Computed values

formula  symmetry  system  functional  remark  principal ⁴³Ca hyperfine value (smallest in size) [MHz]  principal ⁴³Ca hyperfine value (middle in size) [MHz]  principal ⁴³Ca hyperfine value (largest in size) [MHz]
wurtzite aluminium nitride  P63mc  calcium replacing aluminum neighboring calcium replacing aluminum (Ca_{Al}–Ca_{Al}), charge +1, spin 3/2, about C1 symmetry, nucleus: Ca with 5 N at 2.16 to 2.73 Å, part of the defect, 2.28 Å from the atom with the most spin  DFT-HSE06  the ground state is unsure; the isotropic part lacks core polarization  -3.68  -6.05  -12.7